First-principles data

Crystal & Symmetry & Case & Functional & Remark & Result & expt. \\
\hline
Sr2MnO3F & P4/nmm & (100) surface, 9.5 Å film & r²SCAN & not the ground state & magnetic moment 0.57 μB/atom & - \\
monoclinic Cd$_{4}$ZnSe$_{2}$S$_{3}$ & C2 & - & PBEsol+D3 & doubtful: it includes the strain energy of another functional's geometry & formation energy -0.64 eV/atom & - \\
V4In2CN & P-3m1 & - & HSE06 & - & density of states within about 0.2 eV of the Fermi level 0.479 states/eV per atom & - \\
tetragonal TaTi$_{2}$Si$_{2}$ & P4/mbm & - & PET-MAD-S 1.6 (machine-learned potential) & - & bulk modulus 145 GPa & - \\
V6WO12 & R-3 & neutral O interstitial, 38-atom cell, from the pure elements & r²SCAN & - & formation energy -2.33 eV & - \\
FrCdP & P4/nmm & (100) surface, 9.0 Å film & HSE06 & - & surface energy 0.36 J/m2 & - \\
Bi2Si3O9 & P63/m & Ru substituting for Bi, 1 in 4 & optPBE-vdW & - & net spin moment of the cell 0.999 μB; largest spin moment on one atom 0.787 μB & - \\
rhombohedral Al$_{4}$Co$_{3}$ & R$\bar{3}$m & (0001)-oriented surface, t$_{film}$ = 6.4 Å & HSE06 & doubtful: it includes the strain energy of another functional's geometry & surface energy 1.84 J/m2 & - \\
cubic Mg$_{2}$C & Fm$\bar{3}$m & Mg-site W, 1 of 32 replaced & M05 & doubtful: the moment doesn't fit the electron count, so bands are partly filled on this k-mesh & calculated widest gap near the Fermi level 1.024 eV; calculated gap between filled and empty levels 0.000 eV; net spin moment of the cell 3.25 μB; largest spin moment on one atom 1.258 μB & - \\
β-SnTe & - & Sn-site Pd, 1 of 16 replaced & GGA-PBEsol & - & lattice constant a 6.226 Å; mean distance from the doped site to its 6 nearest neighbours 2.886 Å; change in volume per atom -3.053 % & - \\
monoclinic Sn$_{2}$Au$_{3}$Sb & C2/c & (010)-oriented surface, t$_{film}$ = 8.5 Å & r²SCAN & - & surface energy 0.67 J/m2 & - \\
monoclinic CaSe$_{2}$O$_{5}$ & C2/c & - & r²SCAN & doubtful & electron effective mass 2.32 m_e & - \\
orthorhombic Ga$_{2}$Zn$_{3}$Si$_{3}$N$_{8}$ & Cmm2 & neutral vacant N site (next to 1 Ga and 3 Si), 32-site supercell & HSE06 & doubtful & net spin moment of the cell 0.000 μB; largest spin moment on one atom 0.000 μB & - \\
monoclinic TiSTe & P2/m & nanosheet, thickness of 4 layers & r²SCAN+D3(BJ) & - & mean distance to the nearest neighbour 2.531 Å; height between the outermost atoms 23.07 Å; mean spacing of the layers 6.447 Å & - \\
orthorhombic Al$_{8}$RhIr$_{2}$ & Immm & (001)-oriented surface, t$_{film}$ = 17.1 Å & HSE06 & - & work function 4.75 eV & - \\
orthorhombic SnLa$_{2}$Se$_{5}$ & Pbam & (100)-oriented surface, t$_{film}$ = 8.1 Å & r²SCAN & - & surface energy 0.33 J/m2 & - \\
TaV3O10 & P1 & - & vdW-DF & doubtful: it includes the strain energy of another functional's geometry & formation energy -2.70 eV/atom & - \\
orthorhombic GeS$_{2}$ & Fdd2 & (010)-oriented surface, t$_{film}$ = 9.4 Å & HSE06 & - & calculated band gap 2.61 eV & bulk GeS2 (amorphous): optical gap = 3.15 eV \\
monoclinic Mg$_{6}$S$_{5}$Se & C2/m & (010)-oriented surface, t$_{film}$ = 5.5 Å & LDA & - & electron affinity 4.50 eV & - \\
orthorhombic MoNb$_{11}$Ta$_{4}$As$_{2}$P$_{14}$ & Imm2 & - & r²SCAN & - & lattice constant a 6.678 Å; lattice constant b 6.703 Å; lattice constant c 22.89 Å & - \\
monoclinic Fe$_{2}$YLaCSi$_{2}$ & Cm & - & SCAN & - & density of states within about 0.4 eV of the Fermi level 0.457 states/eV per atom & - \\
tetragonal PtIrZr$_{4}$ & P4/mcc & - & HSE06 & - & density of states within about 0.4 eV of the Fermi level 0.877 states/eV per atom & - \\
PdAu3Al & C2/m & - & GGA-PBEsol & - & bulk modulus 161 GPa & - \\
cubic Mn$_{2}$CuS$_{4}$ & Fd$\bar{3}$m & S-site N, 12.5% N-doped & GGA-PBEsol & - & lattice constant a 9.370 Å; mean distance from the doped site to its 4 nearest neighbours 1.952 Å; change in volume per atom -5.247 % & - \\
tetragonal Rh$_{2}$CaGe$_{2}$ & I4/mmm & - & r²SCAN & - & density of states within about 0.4 eV of the Fermi level 0.332 states/eV per atom & - \\
monoclinic FeCaO$_{2}$Cl & C2/m & (100)-oriented surface, t$_{film}$ = 18.7 Å & HSE06 & not the ground state & calculated band gap 2.16 eV & - \\
Nb2Ru3In & P4/mmm & (110) surface, 9.0 Å film & HSE06 & - & density of states within about 0.2 eV of the Fermi level 0.374 states/eV per atom & - \\
chalcopyrite SnZnSb$_{2}$ & - & Sn-site vanadium, 10% V-doped & PBEsol+DMFT & - & largest lasting moment of a d shell in the paramagnet 3.125 μB; largest instantaneous moment of a d shell 3.405 μB & - \\
rhombohedral GaNb$_{2}$C & R$\bar{3}$m & (11$\bar{2}$0)-oriented surface, t$_{film}$ = 4.7 Å & PET-OMat-S (machine-learned potential) & - & surface energy 2.26 J/m2 & - \\
monoclinic Mg$_{2}$Ge$_{2}$PAs$_{3}$ & C2 & Ge-site Si, 1 of 8 replaced & PET-MAD-S 1.6+D3(BJ) (machine-learned potential) & - & substitution energy -0.34 eV & - \\
rhombohedral In$_{4}$CuPt$_{2}$ & R$\bar{3}$m & (11$\bar{2}$0)-oriented surface, t$_{film}$ = 4.3 Å & r²SCAN & - & surface energy 0.94 J/m2 & - \\
tetragonal Fe$_{5}$V$_{4}$Nb & P4/mmm & Fe-site Ru (14-fold site), 1 of 20 replaced & TM & doubtful & density of states within about 0.4 eV of the Fermi level 1.074 states/eV per atom; spin polarisation near the Fermi level 36.71 %; net spin moment of the cell 17.35 μB; largest spin moment on one atom 1.591 μB & - \\